Compound & Space group & Case & Theory & Result \\
\hline
K$_{2}$Pb$_{2}$Te$_{3}$(10$\bar{1}$) slab & C2/c & - & r2SCAN+rVV10 & surface formation energy 0.3 J/m^2 \\
W54O & P-4m2 & no spin & DFT-r2SCAN & enthalpy of formation 0.0 eV atom⁻¹ \\
IrSb$_{7}$Te$_{16}$F$_{48}$ & P1 & - & r2SCAN+rVV10 & average volume per atom 18 A^3/atom \\
BaAu$_{2}$Sb$_{2}$ & P2$_{1}$/m & - & r2SCAN+rVV10 & average volume per atom 26 A^3/atom \\